formula & case & method & remark & result \\
\hline
P21/c ZrO$_{2}$ with 3.12% of the cations replaced by Ca, charge-balanced by O vacancies at 1.56% site concentration & film constrained in plane to the (001) net of the polar phase, biaxially strained by +2%, own lowest-energy orientation, alloy modeled by one Zr$_{31}$CaO$_{63}$ SQS & r2SCAN+rVV10 & - & average Z*$_{Born}$(Ca) 2.55 e; average Z*$_{Born}$(Zr) 5.27 e; average Z*$_{Born}$(O) -2.63 e \\
polar orthorhombic (Pca21) HfO$_{2}$ with Ca on 3.12% of the cation sites and compensating vacancies on 1.56% of the O sites & (001) layer biaxially strained by -2%, one Hf$_{31}$CaO$_{63}$ quasirandom cell, no configurational averaging & r2SCAN+rVV10 & - & average Z*$_{Born}$(Ca) 2.57 e; average Z*$_{Born}$(Hf) 5.18 e; average Z*$_{Born}$(O) -2.59 e \\
tetragonal (P42/nmc) Hf0.5Zr0.5O2 with Ca on 6.25% of the cation sites and compensating vacancies on 3.12% of the O sites & clamped to the polar phase's (111) plane at +2% biaxial strain, in its own lowest orientation, one quasi-random Hf15Zr15Ca2O62 cell & r2SCAN+rVV10 & the tetragonal cell is distorted, and is tetragonal only on average & average Z*$_{Born}$(Ca) 2.50 e; average Z*$_{Born}$(Hf) 5.19 e; average Z*$_{Born}$(Zr) 5.31 e; average Z*$_{Born}$(O) -2.62 e \\